Calculated properties

| formula | system | theory | remark | Bader charge of Co (ground state) [e] | Bader charge of Co (with the core hole, counting its charge) [e] | local spin moment of Co (ground state) [μB] | local spin moment of Co (with the core hole) [μB] |
|---|---|---|---|---|---|---|---|
| bare Co(0001) | surface Co atom (bonded to 9 Co, and to O of the adsorbate; 0.1 Å above the adsorbate-free surface's top heavy atom) beside the adsorbed product of the step OMe* → H2C=O* + H* (earlier: OMe is adsorbed alone), coverage 1.19 per nm² | r²SCAN on r²SCAN+rVV10 geometries | the product may have lower forms | 0.18 | 0.05 | 1.91 | 0.58 |